Calculated properties

Crystal, Symmetry, Case, Theory, Work function [eV]
Y2CoMnO6, P21/c, "(010) surface, 8.3 Å film", r2SCAN meta-GGA, 5.03
monoclinic CoFe3Ni6 (0 1 0), "P21/m, #11", 8.0 Å slab, r2SCAN meta-GGA, 4.93
monoclinic Cu3NiPt2 (1 0 0), "C2/m, #12", 7.8 Å slab, GGA-PBEsol, 5.00
monoclinic CoNi2 (1 0 0), "C2/c, #15", 8.0 Å slab, r2SCAN meta-GGA, 4.98
rhombohedral AgMg4PdPt2 (11-20), "R-3m, #166", 6.7 Å slab, HSE06 hybrid DFT, 4.10
orthorhombic NY3Zn (1 0 0), "Cmcm, #63", 7.0 Å slab, DFT-LDA, 1.98
trigonal C3NbTa2 (10-10), "P-3m1, #164", 10.9 Å slab, optB88-vdW, 4.09
WRu3Si2, P4/mmm, "(101) surface, 11.0 Å film", r2SCAN+SOC, 4.33